SevenNet-l3i5+D3(BJ) (machine-learned potential) run on CO2 (P4_2/mnm), at a pressure of 4 GPa finished: lowest ω_opt(Γ) (< 0 if imaginary) = 99.86 cm^-1
HSE12 run on La2NiSn (Pnma) finished: N(E) within ~0.4 eV of EF = 0.444 states/eV per atom
r²SCAN+D3(BJ)-ATM run on Ba2Si3O8 (P21), +1.5% biaxial strain in the (001) plane (remark: doubtful) finished: hole effective mass (harmonic mean over directions) = 5.102 m_0
r2SCAN run on Ni3Te4 (C2/m) finished: formation energy per atom = -0.20 eV/atom